Calculated properties

Q: What does r2SCAN+rVV10 give for Li3Ti5Co3Ni2Ge5 [C2, monoclinic]?
A: The bulk elastic modulus is 156 GPa.

Task: estimate the AMSET without the carriers' screening of phonons (r2SCAN's bands fitted to HSE06's, with spin-orbit coupling) result for the sodium mercury indium telluride NaHg2InTe4 [I-4, tetragonal] (temperature: 600, bands: hse06, carriers: holes, doping: 19).
Answer: μp at 600 K from AMSET 12 cm²/Vs, AMSET hole mobility along the second-best axis at 600 K 12 cm²/Vs, relative contribution of polar optical phonons to hole scattering in the pure crystal at 600 K 97 %, Fröhlich scattering rate for holes in the pristine material at 600 K 193.3 per ps, AMSET-calculated mobility at 600 K for a hole concentration of 10¹⁹ cm⁻³ 12 cm²/Vs and hole conductivity σp from AMSET (10¹⁹ holes/cm³, 600 K) 19 S/cm

Q: What does Boltzmann equation in PET-MAD, on a structure that the potential relaxed and DFT didn't give for the lithium copper oxide LiCuO2 [C2/m, monoclinic] (temperature: 300)?
A: The orientationally averaged κph at T = 300 K from the BTE with MLIP force constants is 13.34 W/(m·K), the largest principal value of the lattice thermal conductivity tensor at 300 K (machine learning interatomic potential, phonon BTE) is 29.52 W/(m·K), the lattice thermal conductivity along the least conductive direction at 300 K (BTE, machine-learned potential) is 4.24 W/(m·K), the ratio of largest to smallest principal lattice thermal conductivity at 300 K from the phonon Boltzmann equation with a machine-learnt potential is 6.97, the isotopically pure mean κL at 300 K (MLIP, BTE) is 13.46 W/(m·K) and the MLIP-predicted mean relative line width of the phonon modes at 300 K from the Peierls-Boltzmann equation is 3.91 %.

Task: estimate the r2SCAN result for La2YWO3N3 [P21, monoclinic].
Answer: shear modulus 71 GPa and elastic modulus 185 GPa

Task: estimate the HSE06+D3 result for the Na-Ga-Sn compound NaGaSn3 [Pnma, orthorhombic].
Answer: volume 26.7 Å^3/atom

Q: What does r2SCAN+rVV10 give for niobium(IV) oxide (NbO2) [I4/mmm, tetragonal]?
A: The maximum local moment m_max is 0.34 μ_B, the μ_0M_s is 0.00 T, the absolute value of the spin polarization at EF is 0.00 % and the magnetic energy difference ΔE = E_other − EFM (lowest-energy other order) is -8 meV per magnetic atom.

Task: estimate the r2SCAN+rVV10, from the Fermi surface result for IrGe2 [Cmce].
Answer: average Drude plasma frequency 5.06 eV

Task: estimate the r2SCAN+rVV10 result for the In-Ga-Bi compound In3GaBi4 [P-43m, cubic].
Answer: volume 32.4 Å^3/atom

Task: estimate the Boltzmann equation in PET-MAD, on a structure that the potential relaxed and DFT didn't result for ZnSeO4 [I-4] (temperature: 300).
Answer: κC/(κP + κC) at 300 K (phonon BTE, ML potential) 14.15 %, 4-phonon scattering normalised by total scattering for heat-transporting modes at 300 K (phonon Boltzmann equation, MLFF) 56.9 %, phonon MFP at 50% of cumulative κL at 300 K from the Boltzmann transport equation with an MLIP 10.8 nm, 300 K lattice thermal conductivity (LTC) along a from the Peierls–Boltzmann equation using a machine-learned potential 1.65 W/(m·K), MLIP-BTE κl ∥ b at 300 K 1.65 W/(m·K) and κph ∥ c (300 K, BTE, ML potential) 1.21 W/(m·K)

Q: What does r2SCAN give for Cs4Cu2BiP [Amm2]?
A: The crystal density is 4.98 g/cc, the energy relative to the most stable decomposition products is 44 meV per atom and the atomization energy per atom is 2.39 eV/atom.

Task: estimate the r2SCAN result for MgSc3CrZr3N8 [P2/m].
Answer: plasma energy (minimum over polarisation directions) 1.60 eV, second-largest principal plasma energy ħω_p as a fraction of the largest 0.73, fraction of incident solar radiation absorbed by a flat surface 59 %, T_vis (daylight, 10 nm thick film) 73 %, LSPR quality factor −ε′/ε″ (λ = 633 nm) 0.00 and reflectance at 633 nm 13 %

Q: What does Boltzmann equation in r2SCAN+U, with Ca's mass set to 63.5 give for the calcium copper oxide CaCu2O4 [I41/a, tetragonal] (temperature: 300, grain: 50, mass of: Ca, mass: 63.5)?
A: The coherence fraction κC/κL at 300 K (r2SCAN+U, BTE, one element's mass changed) is 2.19 %, the four-phonon scattering fraction for heat-carrying phonons at 300 K (BTE, r2SCAN+U, one element's mass changed) is 3.6 %, the phonon mean free path at 50% cumulative lattice thermal conductivity at 300 K (BTE, r2SCAN+U, one element's mass changed) is 64.4 nm, the a-axis lattice thermal conductivity at 300 K (BTE, r2SCAN+U, atomic mass of one element modified) is 15.04 W/(m·K), the κ_lat,b(300 K) from r²SCAN+U BTE calculations with the mass of one atomic species changed is 15.04 W/(m·K) and the c-axis lattice thermal conductivity at 300 K from the Boltzmann transport equation in r2SCAN+U with the atomic mass of one element modified is 19.32 W/(m·K).